Computed values

formula & space group & system & functional & remark & H$_2$ dissociated-state energy with the fragments next to each other (r2SCAN meta-GGA) [eV] \\
\hline
TaSi2 & I4/mmm & (101) surface & DFT-r2SCAN & on (101), nearest to Si and Ta & -0.98 \\